Simulation summary

Co$_{2}$Sn$_{3}$Pb (space group Fmm2), under 2 GPa | r2SCAN meta-GGA | electronic density of states near the Fermi level (within about 0.2 eV) 0.479 states/eV per atom